Simulation summary

1. orthorhombic ScIrGa (#62), (001) facet, d_slab = 3.7 Å: DFT-r2SCAN D(E) averaged from about 0.2 eV below to about 0.2 eV above EF 0.448 states/eV per atom
2. orthorhombic Pb₃SnS₄ (#65), lead-site aluminum (Al_Pb) (site 2 of 2), 1 out of 12: PET-OMat-S (machine-learned potential) ΔE_sub -0.44 eV
3. trigonal Sc₂H₂ClBr₃ (#156), bromine-site sulfur (S_Br) (site 3 of 3), 1 out of 12: r2SCAN+D3(BJ) ΔE_sub 2.27 eV
4. hexagonal SrTa₄O₁₁ (#182), tantalum-site iridium (Ir_Ta) (site 2 of 2), 1 out of 8: DFT-r2SCAN ΔE_sub 8.75 eV